Computed values

At the PBEsol on HSE06 geometries level, the Se_O defect in monoclinic HfO2 (charge +1, spin 1/2, on the O site with 3 Hf at a mean 2.08 Å, about C1 symmetry, nucleus: Hf with 6 O at 2.04 to 2.19 Å and 1 Se at 2.49 Å, 2.49 Å from the atom with the most spin) (remark: this charge is never the stable one) shows a ∫(ρ↑ − ρ↓) dV over the atom's Voronoi cell of 0.000 electrons.